Computed values

- HfSSe (P3m1), 2D sheet, 4-layer: HSE06@PBE theoretical smallest direct gap 2.494 eV
- BeZn2S2Te(0 1 0) surface (Imm2), 3.9 Å thin film: PBE+D3(BJ) theoretical smallest direct gap 1.927 eV
- Ga2PAs (P3m1): HSE06@PBE theoretical smallest direct gap 1.615 eV [experiment: GaP0.5As0.5 (alloy, F-43m): smallest direct gap 2.04 eV (polycrystal, 1e+17 carriers per cm³, 300 K, electroreflectance)]
- 4H diamond (carbon), (0001) surface, 8.3-Å-thick slab passivated with hydrogen: HSEsol theoretical smallest direct gap 3.424 eV [experiment: bulk C (diamond, Fd-3m): smallest direct gap 7.4 eV (298 K)]
- RbBSe3 (P2_1/c): HSE06@PBE theoretical smallest direct gap 2.550 eV
- SnGe2SeTe2 (Cm), (010) surface, 8.5 Å film: HSE06@PBE theoretical smallest direct gap 1.268 eV
- Ga8Se5S3 (Cm), 2D sheet, 1-layer slab: HSE06@PBE theoretical smallest direct gap 3.114 eV
- Cs2ZrI6 (Fm-3m), (111) surface, 13.3 Å film: HSE06@PBE theoretical smallest direct gap 3.101 eV